Simulation summary

Crystal  Symmetry  Method  Remark  Result
double perovskite Lu2NiMnO6  -  Boltzmann equation in r2SCAN+U  without scattering by spins  ratio of the best direction's lattice thermal conductivity to the worst's at 300 K by the Boltzmann equation in r2SCAN+U 1.14; lattice thermal conductivity in its worst direction at 300 K by the Boltzmann equation in r2SCAN+U 5.98 W/(m K); mean lattice thermal conductivity in r2SCAN+U at 300 K 6.43 W/(m K)
Mg2VO3  P-3m1  Boltzmann equation in r2SCAN+U  without scattering by spins  ratio of the best direction's lattice thermal conductivity to the worst's at 300 K by the Boltzmann equation in r2SCAN+U 1.36; lattice thermal conductivity in its worst direction at 300 K by the Boltzmann equation in r2SCAN+U 24.96 W/(m K); mean lattice thermal conductivity at 300 K by the Boltzmann equation in r2SCAN+U 31.02 W/(m K); mean lattice thermal conductivity in r2SCAN+U at 300 K in grains of 50 nm 17.0 W/(m K)
Mg3NiO4  Pm-3m  Boltzmann equation in r2SCAN+U  without scattering by spins  ratio of the best direction's lattice thermal conductivity to the worst's at 300 K by the Boltzmann equation in r2SCAN+U 1.00; lattice thermal conductivity in r2SCAN+U at 300 K in the worst direction 38.1 W/(m K); mean lattice thermal conductivity at 300 K by the Boltzmann equation in r2SCAN+U 38.13 W/(m K)
Mn2TiO4  Pnma  Boltzmann equation in r2SCAN+U  without scattering by spins  ratio of the best direction's lattice thermal conductivity to the worst's at 300 K by the Boltzmann equation in r2SCAN+U 1.99; lattice thermal conductivity in its worst direction at 300 K by the Boltzmann equation in r2SCAN+U 1.38 W/(m K); mean lattice thermal conductivity in r2SCAN+U at 300 K 2.23 W/(m K)
Ba2GdCu3O6  P4/mmm  Boltzmann equation in r2SCAN+U  without scattering by spins  ratio of the best direction's lattice thermal conductivity to the worst's at 300 K by the Boltzmann equation in r2SCAN+U 2.51; lattice thermal conductivity in its worst direction at 300 K by the Boltzmann equation in r2SCAN+U 2.04 W/(m K); mean lattice thermal conductivity at 300 K by the Boltzmann equation in r2SCAN+U 4.10 W/(m K)
α-Cu(IO3)2  -  Boltzmann equation in r2SCAN+U  without scattering by spins  ratio of the best direction's lattice thermal conductivity to the worst's at 300 K by the Boltzmann equation in r2SCAN+U 1.83; lattice thermal conductivity in its worst direction at 300 K by the Boltzmann equation in r2SCAN+U 1.18 W/(m K); mean lattice thermal conductivity at 300 K by the Boltzmann equation in r2SCAN+U 1.60 W/(m K); mean lattice thermal conductivity in r2SCAN+U at 300 K in grains of 50 nm 1.2 W/(m K)
MnAs2O6  P-31m  Boltzmann equation in r2SCAN+U  without scattering by spins  ratio of the best direction's lattice thermal conductivity to the worst's at 300 K by the Boltzmann equation in r2SCAN+U 2.74; lattice thermal conductivity in its worst direction at 300 K by the Boltzmann equation in r2SCAN+U 6.67 W/(m K); mean lattice thermal conductivity in r2SCAN+U at 300 K 14.4 W/(m K)
GdMnGe2O7  Cmme  Boltzmann equation in r2SCAN+U  without scattering by spins  ratio of the best direction's lattice thermal conductivity to the worst's at 300 K by the Boltzmann equation in r2SCAN+U 1.37; lattice thermal conductivity in its worst direction at 300 K by the Boltzmann equation in r2SCAN+U 6.34 W/(m K); mean lattice thermal conductivity in r2SCAN+U at 300 K 7.14 W/(m K)
PrCrTeO6  P-31c  Boltzmann equation in r2SCAN+U  without scattering by spins  ratio of the best direction's lattice thermal conductivity to the worst's at 300 K by the Boltzmann equation in r2SCAN+U 1.22; lattice thermal conductivity in its worst direction at 300 K by the Boltzmann equation in r2SCAN+U 6.71 W/(m K); mean lattice thermal conductivity in r2SCAN+U at 300 K 7.71 W/(m K)
FeAl2O4  I41/amd  Boltzmann equation in r2SCAN+U  without scattering by spins  ratio of the best direction's lattice thermal conductivity to the worst's at 300 K by the Boltzmann equation in r2SCAN+U 1.18; lattice thermal conductivity in its worst direction at 300 K by the Boltzmann equation in r2SCAN+U 13.40 W/(m K); mean lattice thermal conductivity in r2SCAN+U at 300 K 15.0 W/(m K)
U3O7F  Amm2  Boltzmann equation in r2SCAN+U  without scattering by spins  ratio of the best direction's lattice thermal conductivity to the worst's at 300 K by the Boltzmann equation in r2SCAN+U 2.76; lattice thermal conductivity in its worst direction at 300 K by the Boltzmann equation in r2SCAN+U 4.41 W/(m K); mean lattice thermal conductivity in r2SCAN+U at 300 K 7.29 W/(m K)
BiCo2BP2O10  P21/m  Boltzmann equation in r2SCAN+U  without scattering by spins  ratio of the best direction's lattice thermal conductivity to the worst's at 300 K by the Boltzmann equation in r2SCAN+U 1.23; lattice thermal conductivity in r2SCAN+U at 300 K in the worst direction 3.15 W/(m K); mean lattice thermal conductivity at 300 K by the Boltzmann equation in r2SCAN+U 3.48 W/(m K)